Simulation summary

## low-density non-crystalline InGaZnO₄ (mass density 5.24 g/cm³), Zn atom (bonded to 5 O; to 4 O without the defect; 2.69 Å from the defect) at interstitial H (charge -1; as a hydroxyl; nearest metals Zn at 2.5 Å, In at 2.7 Å, Zn at 2.7 Å, Ga at 3.0 Å and Zn at 3.2 Å)
LAK on r2SCAN geometries results
remark: such values missed their lab check; a learned potential made the glass; metals trap two of the electrons, and in HSE06 such forms are almost never as stable as charge +1; includes a lasting rearrangement of the glass
electric quadrupole interaction constant C_Q(⁶⁷Zn): -20.5 MHz